First-principles data

Compound  Case  Method  Remark  Average static electronic dipole polarizability [Å3]
gaseous W(C2Me2)(CO)5  name: (2-butyne)pentacarbonyltungsten  ωB97M-V without VV10//ωB97X-D3(BJ)  not checked against measurements  26.3
gaseous Cu(dmae)2  name: bis(2-dimethylaminoethoxo)copper  ωB97M-V without VV10//ωB97X-D3(BJ)  not checked against measurements  22.0
gaseous ScCl2(NiPr2)  name: dichloro(diisopropylamido)scandium  ωB97M-V without VV10//ωB97X-D3(BJ)  not checked against measurements  21.4
gaseous YCp2Br  name: bromobis(cyclopentadienyl)yttrium  ωB97M-V without VV10//ωB97X-D3(BJ)  not checked against measurements  23.7
gaseous MnCp(CO)(NCMe)  name: (acetonitrile)(carbonyl)(cyclopentadienyl)manganese  ωB97M-V without VV10//ωB97X-D3(BJ)  not checked against measurements; a ground state's spin is unsure  20.3